{"compound": "Be3PtMn2", "space_group": "P6_3/mmc", "method": "r²SCAN", "volume per atom [Å³/atom]": 11}
{"compound": "Ni2CuF6", "space_group": "P4_2/mnm", "method": "r²SCAN", "E_f [eV per atom]": -2.1}
{"compound": "Co2Y2H7", "space_group": "C2/m", "method": "r²SCAN", "volume per atom [Å³/atom]": 9}
{"compound": "Sn2Tl2Se3", "space_group": "C2/c", "method": "r2SCAN+rVV10", "E_f [eV per atom]": -0.5}
{"compound": "NiRb2P2", "space_group": "Pmma", "method": "HSE", "theoretical smallest direct gap [eV]": 1.79}
{"compound": "CdCu4Zr3", "space_group": "P4/mmm", "method": "r²SCAN", "largest local moment [Bohr magnetons]": 0.43, "spontaneous magnetization [T]": 0.00, "magnitude of the spin polarization at the Fermi level [%]": 0.0, "energy by which FM order is favored over the best competing order [meV per magnetic atom]": -2.3}
{"compound": "RhFe3N", "space_group": "P4/mmm", "method": "r²SCAN", "density ρ [g/cm3]": 7.99, "cohesive energy per atom [eV per atom]": 4.89, "DOS at EF [per eV per atom]": 0.447}
{"compound": "TcTiPb2O6", "space_group": "Pc", "method": "r2SCAN+U", "E_f [eV per atom]": -2.1}
{"compound": "Pb2Pd2Sr", "space_group": "I4/mmm", "method": "r²SCAN", "theoretical energy gap [eV]": 0.0}
{"compound": "Cr4La4O11", "space_group": "Pm", "method": "r2SCAN+U", "net magnetic moment μ [μB per atom]": 0.0}
{"compound": "Mn3Fe2Ti3O12", "space_group": "P1", "method": "r2SCAN+U", "largest local moment [Bohr magnetons]": 4.13, "spontaneous magnetization [T]": 0.00, "energy by which FM order is favored over the best competing order [meV per magnetic atom]": -83}
{"compound": "GaZn2AgS4", "space_group": "Pmn2_1", "method": "HSEsol", "theoretical smallest direct gap [eV]": 2.80, "density ρ [g/cm3]": 4.50, "energy above the lowest-energy combination of other phases [meV/atom]": 5}